DFT-r2SCAN run on Cu solute at the (101̄2)[12̄10] symmetrical tilt grain boundary in hcp Ru, solute at its minimum-energy site, area per solute 0.69 nm² finished: solute-to-nearest-Ru distance for the Cu solute = 2.53 Å, Bader charge of the copper solute = 0.03 e, Voronoi volume of the Cu solute = 12.8 Å³